DFT results

crystal & symmetry & case & functional & remark & result \\
\hline
gas-phase dissociation ZrMeCl2 → ZrCl2 + CH3 & - & - & B2GP-PLYP-D3(BJ)//ωB97X-D3(BJ) & not checked against measurements & bond strength (BDE, 0 K) 3.12 eV \\
Al$_3$Pt$_2$ & P-3m1 & r2SCAN lattice parameters and atomic positions & HSE06 hybrid DFT & - & specific Sharvin conductance, (0001) plane 0.322 ×10¹⁵ S/m²; specific Sharvin conductance, (10-10) plane 0.485 ×10¹⁵ S/m²; specific Sharvin conductance, (11-20) plane 0.486 ×10¹⁵ S/m²; specific Sharvin conductance, (10-11) plane 0.442 ×10¹⁵ S/m² \\
an isolated pair of neutral Ge and Ag atoms & - & lowest electronic state found, relative to the separate atoms & scalar-relativistic PBE0 & not checked against measurements & interaction energy at a separation of 0.3 Å 9302.3 eV; interaction energy at a separation of 0.35 Å 6216.3 eV; interaction energy at a separation of 0.4 Å 4353.9 eV; interaction energy at a separation of 0.45 Å 3132.6 eV; interaction energy at a separation of 0.5 Å 2228.3 eV; interaction energy at a separation of 0.6 Å 1192.5 eV \\
O at the Σ5 (310)[001] symmetric tilt grain boundary in fcc Ir & - & interstitial, 1.07 solute atoms/nm² & r2SCAN + Landauer transport & this method missed its lab check on pure metals' clean boundaries; may not be converged & Δγ$_{GB}$ (specific resistance change from the clean GB) -0.049 fΩ m²; area-normalized resistance 0.740 fΩ m²; 1 − T̄ (T̄ = mean electron transmission probability) 60.2 %; Landauer conductance per unit cross-sectional area 0.8137 ×10¹⁵ S/m² \\
parallel two-layer stack with InSe (AbbA sites) below and CdBr$_2$ (CaB sites) above & - & stacking order: bottom → top, anions: uppercase, in-plane lattices: strained to match & rev-vdW-DF2 with spin-orbit coupling & not checked against measurements & energy of the top of the valence band measured from the vacuum level on the upper side, at 0.26 of the distance from Γ to K -6.043 eV; proportion of the valence-band-edge state localised in layer 1 from the bottom 94 %; proportion of the valence-band-edge state localised in layer 2 from the bottom 6 %; Γ-point CB edge position vs. top vacuum level -4.651 eV; share of the CBM partial charge density in layer 1 from the bottom 74 %; share of the CBM partial charge density in layer 2 from the bottom 26 % \\
BaTiO$_3$ perovskite (1 Ti_Ba + 1 Ba vacancy per 8 f.u.) & - & cell relaxed to zero stress, most favorable configuration found, in space group Pm & r2SCAN+rVV10 & not checked against measurements & average length of the bonds to barium 2.790 angstrom; minimum bond length around Ba 2.607 angstrom; Ba effective coordination number 10.3; largest deviation of Ba from its ideal lattice site 0.51 angstrom; average length of the bonds to titanium 1.914 angstrom; minimum bond length around Ti 1.754 angstrom \\
aqueous cleavage of the Si-O bond of Si(OSi(OH)3)F2-OSi(OH)3 (a cluster model of SiO2) by OH⁻ & - & with 3 extra explicit water molecules and 1 M etchant, via an associative route & LC-ωPBE-D3(BJ)/SMD//B3LYP-D4 & this method missed its lab check & ΔG‡ at 25 °C (maximum rise in G from the reactants or any prior minimum) 53.4 kJ mol⁻¹; decadic logarithm of the Eyring–Polanyi rate per bond in s⁻¹ at 25 °C with etchant at 1 mol dm⁻³ 3.4 \\
SiI2OC(CH3)(CHC(CH3)(O)) adsorbed on Si-terminated PtSi(011) (axes b < a < c) & - & - & optB88-vdW//rev-vdW-DF2 & the same calculation in rev-vdW-DF2 missed its lab check & formation energy with respect to gaseous CH$_4$, H$_2$O, SiH$_4$, HI and H$_2$ 0.01 eV \\
C on S's site beside C on S's site in the same plane in free-standing monolayer 2H-MoS2 & - & - & r2SCAN+rVV10 & such values missed their lab check & ε(-1/-2) − E$_v$ 2.34 eV; E$_c$ − ε(-1/-2) -0.58 eV; Fermi-level position of the -1/-2 charge-state transition, with the vacuum level as zero -3.82 eV \\
aqueous Si(NHSiH$_3$)(OSiH$_3$)(OH)-NHSiH$_3$ + HF + H$_3$O⁺ reaction (Si–N cleavage, silicon oxynitride cluster model) & - & 3 additional explicit water molecules, 1 M preassociated etchant, associative pathway & ωB97M-V/SMD//B3LYP-D4 & this method missed its lab check; no saddle was found, so a constrained structure stands in for it & G(TS3, Si-N breaking) − ΣG(isolated reactants) at 25 °C -9.7 kJ mol⁻¹ \\
amorphous In-Ga oxide (In:Ga = 1:1) & - & In atom (bonded to 5 O; to 6 O without the defect; 2.99 Å from the defect) at interstitial H (charge -1; as a hydroxyl; nearest metals Ga at 2.5 Å, In at 2.6 Å, In at 2.8 Å, In at 2.9 Å and In at 3.0 Å) & LAK on r2SCAN geometries & such values missed their lab check, which had only other elements; a learned potential made the glass; metals trap two of the electrons, and in HSE06 such forms are almost never as stable as charge +1; includes a lasting rearrangement of the glass & nuclear quadrupole interaction constant C_Q(¹¹⁵In) 282 MHz \\
the reaction cyclo[C(CHC)CHCHCHCH]* → CHCHCHC(CH)CHC* on Rh(111) & - & - & harmonic transition-state theory on rev-vdW-DF2 & this method missed its lab check on barriers & log10 k$_{fwd}$ (s⁻¹) at 200 °C 0.9; log10 k$_{fwd}$ (s⁻¹) at 300 °C 3.0; log10 k$_{fwd}$ (s⁻¹) at 400 °C 4.5; common logarithm of the rate constant of the back reaction in s⁻¹ at 300 °C 7.6 \\
hydroxylated anatase TiO2(001), with 4.7 terminal OH per nm² & - & Ti atom (in C4H12N2Ti; bonded to 2 N, and to 3 O of the surface) of the adsorbed product of the step O-H* + O-Ti(NMe2)3* → (O)2Ti(NMe2)2* + HNMe2 (earlier: Ti(NMe2)4 binds at O-H and loses NMe2 as HNMe2), coverage 0.78 per nm² & PBEsol ΔSCF on r2SCAN+rVV10 geometries & not checked against measurements; the real surface's full reconstruction is left out; the product may have lower forms; less sure for a transition metal in a compound & core-level Ti 2p3/2 binding-energy shift (relative to Ti bonded to 4 N in gaseous Ti(NMe2)4) 1.68 eV \\
uncovered (111) face of copper & - & C atom (bonded to 3 H and N; one of 2 alike) of intact adsorbed Me2NNH2, coverage 1.14 × 10¹⁴ cm⁻² & r2SCAN+rVV10 & - & shortest C–H bond length 1.09 angstrom; longest C–H bond length 1.10 angstrom; interatomic distance between bonded C and N atoms 1.47 angstrom; height h above the top non-H atom of the adsorbate-free slab 3.1 angstrom \\
Σ9 (221)[1-10] symmetric tilt grain boundary in L12 Al3Sc & - & - & GGA-PBEsol & not checked against measurements & grain boundary energy 0.915 J/m^2 \\
YSi$_2$ (yttrium disilicide) & P6/mmm & r2SCAN lattice parameters and atomic positions & PBEsol + Boltzmann transport with a constant relaxation time & the same calculation in r2SCAN missed its lab check on Hall coefficients for a constant mean free path; the lattice has imaginary phonons at 295 K in one or more functionals; the mean Hall coefficient's sign depends on the scattering that is assumed & ordinary Hall effect (OHE) coefficient in a weak a-axis magnetic field at 295 K (negative for electrons) -0.879 ×10⁻¹⁰ m³/C; low-field ordinary Hall coefficient R$_H$ at 295 K for B ∥ c 0.228 ×10⁻¹⁰ m³/C; orientationally averaged weak-field ordinary Hall coefficient at 295 K -0.510 ×10⁻¹⁰ m³/C \\
gas-phase dissociation SnCl3(acac)⁺ → SnCl3 + acac⁺ (rearranged) & - & acac: acetylacetonato & ωB97M-V//ωB97X-D3(BJ) & not checked against measurements & dissociation energy (T = 0 K) 2.43 eV \\
Y,Ce-codoped polar orthorhombic (Pca2_1) Hf$_{0.5}$Zr$_{0.5}$O$_2$ with Y on 12.5% and Ce on 6.25% of the cation sites and compensating vacancies on 3.12% of the O sites & - & fully relaxed, one Hf$_{13}$Zr$_{13}$Y$_4$Ce$_2$O$_{62}$ special quasirandom structure (SQS), single-domain, x_1 along the long axis and x_3 along P, with P referenced to fluorite & r2SCAN meta-GGA & not checked against measurements; the polar phase is strongly distorted; a more distorted form of the stress-free polar phase is lower & elastic stiffness coefficient c11 (Voigt notation) 330 GPa; elastic stiffness coefficient c22 (Voigt notation) 396 GPa; elastic stiffness coefficient c33 (Voigt notation) 391 GPa; elastic stiffness coefficient c23 (Voigt notation) 135 GPa; elastic stiffness coefficient c13 (Voigt notation) 109 GPa; elastic stiffness coefficient c12 (Voigt notation) 126 GPa \\
CuAu-I ordered GaInAs$_2$ & - & nearest-neighbor H$_{\mathrm{i}}$–V$_{\mathrm{Ga}}$ pair, alternating In and Ga (001) planes (real alloy largely random), charge state -2 & r2SCAN meta-GGA & - & average Bader charge of 2 Ga atoms 4.2 Å from the defect center 0.64 e; average Bader charge of 2 In atoms 4.2 Å from the defect center 0.67 e; average Bader charge of 2 In atoms 4.6 Å from the defect center 0.68 e; Ga Bader charge (one atom, 4.7 Å from the defect center) 0.65 e \\
appearance of O⁺ from gaseous WOCl$_4$(C$_2$H$_4$) under electron impact (co-products: WCl$_4$(C$_2$H$_4$) + 2 e⁻) & - & - & ωB97M-V//ωB97X-D3(BJ) & not checked against measurements; a ground state's spin is unsure & thermochemical onset at 0 K 19.48 eV \\
amorphous In-Ga-Zn oxide (In:Ga:Zn = 4:1:1) & - & In atom (bonded to 6 O at 2.12 to 2.61 Å), defect-free, quenched sample 3 & HSE06 on r2SCAN geometries & such values missed their lab check, which had only other elements; a learned potential made the glass; the sign means little, as η is near 1 & nuclear quadrupole interaction constant C_Q(¹¹⁵In) -162 MHz \\
amorphous In-Ga-Zn oxide (In:Ga:Zn = 5:1:6) & - & Zn atom (neighbours O at 1.89, 2.04, 2.15, 2.19 and 2.47 Å; H at 1.78 Å; nearest metal Zn at 2.50 Å; 1.78 Å from the defect) at interstitial H (charge 0; as H on metal; nearest metals Zn at 1.8 Å, Zn at 1.8 Å, Zn at 1.8 Å, In at 2.9 Å and Zn at 3.3 Å) & LAK on r2SCAN geometries & a learned potential made the glass; the structure isn't a minimum in HSE06; the isotropic part lacks core polarization; this form is never the stable one in HSE06 & ⁶⁷Zn isotropic hyperfine parameter A$_{iso}$ -17.7 MHz; smallest-magnitude principal component of the zinc-67 hyperfine interaction -4.9 MHz; principal ⁶⁷Zn HFCC (middle in magnitude) -19.1 MHz; zinc-67 principal hyperfine parameter A of largest magnitude -29.0 MHz \\
low-density amorphous InGaZnO$_4$ (4.75 g/cm³) & - & O atom (bonded to 1 In and 2 Ga at 1.84 to 2.18 Å), quenched structure 3, no defects & r2SCAN with semicore states & such values missed their lab check; a learned potential made the glass & ¹⁷O quadrupolar coupling constant C_Q 5.79 MHz \\
Ta(NH$_2$)I$_5$ adsorbed on the nitrogen-terminated (10-11) face of epsilon-phase TaN & - & - & rev-vdW-DF2 & some starts fell apart, so it may be short-lived & minimum adsorbate–surface I–Ta distance 2.85 angstrom; longest Ta-I bond length in the adsorbate 3.38 angstrom; tantalum–nitrogen bond length in the adsorbate 1.94 angstrom; nitrogen–hydrogen bond length in the adsorbate 1.02 angstrom \\